Computed values

Q: What does PET-MAD-S 1.6 (machine-learned potential) give for a neutral Bi-on-Te antisite defect (site 1 of 2) in Y6Ge2BiTe3 (C2/m, no. 12) (relative to the pure elements, supercell of 36 atoms)?
A: The formation energy is 1.21 eV.

Task: estimate the r²SCAN+D3(BJ)-ATM result for a neutral S vacancy (site 6 of 10) in W4MoS10 (R3m) (45-atom cell, from the pure elements).
Answer: formation energy 3.24 eV

Q: What does r2SCAN give for a neutral N interstitial in HfTi7N8 (Cmmm) (32-atom cell, from the pure elements)?
A: The formation energy is 3.73 eV.

Q: What does r²SCAN+D3(BJ) give for a neutral O vacancy (site 4 of 6) in a sheet of HBiSe2O6 (30-atom cell, from the pure elements)?
A: The formation energy is 2.46 eV.

Q: What does optB88-vdW give for a neutral S-site vacancy (site 2 of 3) in NbW3S3Se5 (Pm, no. 6) (relative to the pure elements, supercell of 24 atoms) (remark: doubtful: it includes the strain energy of another functional's geometry)?
A: The formation energy is 3.70 eV.

Task: estimate the r2SCAN result for a neutral Ti-on-Pt antisite defect in Ti3Pt2NiSi3 (Imm2, no. 44) (relative to the pure elements, supercell of 36 atoms).
Answer: formation energy 4.88 eV

Q: What does BEEF-vdW give for a neutral C-site vacancy (site 5 of 5) in Ti2Zr2MoC5 (R3m, no. 160) (relative to the pure elements, supercell of 40 atoms) (remark: doubtful: it includes the strain energy of another functional's geometry)?
A: The formation energy is -0.05 eV.

Q: What does rVV10 give for neutral interstitial In in ordered In0.25Ga0.75Te0.75S0.25 (P3m1, no. 156) (relative to the pure elements, supercell of 32 atoms) (remark: doubtful)?
A: The formation energy is 0.87 eV.